DFT results

The etch step (*O)2Si(OH)2 + H2O(g) → (*O)Si(OH)3 + *OH (H2O breaking the Si-O back bond; once the site has reacted with 1 H2O) on SiO2(101) surface in the α-cristobalite phase with a silanol number of 4.9 OH/nm² (single silanols) (lateral cell size: 1.63 nm²) was studied in r2SCAN+rVV10 (remark: charges from the smooth valence density), where its total Bader charge of the atoms that came from the gas (at the transition state) equals -0.05 e and its total Bader charge of the atoms that came from the gas (with the products adsorbed) equals -0.07 e.